{"formula": "reaction AlCl* → Al* + Cl* on Al/Rh-terminated RhAl(110) precovered with 5.9 Cl per nm²", "case": "slab cell with a surface area of 1.01 nm²", "xc": "harmonic transition-state theory on optB88-vdW//rev-vdW-DF2", "remark": "the same calculation in rev-vdW-DF2 missed its lab check on clean surfaces' barriers; any barrier to entering the layer is left out; only an estimate, as no saddle converged", "decadic logarithm of the reactive sticking coefficient at 300 °C in the absence of blocking by the layer": 0.0}